DFT-PBEsol predicts that a freestanding sheet of ordered ZrSe1.75S0.25 has a CBM depth below vacuum of 5.6 eV. HSE06@PBE predicts that a sheet of SnZrF6 has a CBM depth below vacuum of 1.3 eV.